DFT results

Task: estimate the PBE0-D4//rev-vdW-DF2 result for solid Fe(C9H14P)(C5H5) (C9H14P has SMILES CC(C)(C)[PH+]=C1C=CC=C1) (molecular lattice, space group P212121, primitive-cell Z = 4) (remark: the same calculation in rev-vdW-DF2 missed its lab check on differences between like compounds; melting and decomposition are ignored; this method overstates metal-organics' vapor pressures, on average over tenfold).
Answer: log₁₀[p_vap(25 °C)/Pa] 1.0, log₁₀[p_vap(50 °C)/Pa] 2.2, log₁₀[p_vap(100 °C)/Pa] 4.2, log₁₀[p_vap(150 °C)/Pa] 5.6 and T_sub(P_vap = 1 Torr) 321 K